## wurtzite CdO(10$\bar{1}$0) slab, 12.6 Å film
r2SCAN results
ionization energy: 5.67 eV

## β-GaN(110) slab, 9.5 Å film
PBE results
ionization energy: 5.81 eV
experiment: GaN (P63mc): ionisation energy = 7.5 eV (p-type; sum of electron affinity and band gap)